Calculated properties

Q: What does r2SCAN meta-GGA give for Fe1 Sb2 (No. 58)?
A: The ΔE_f is 0.07 eV per atom.
Experimentally, it has a formation enthalpy of -15.1 kJ/mol (298 K).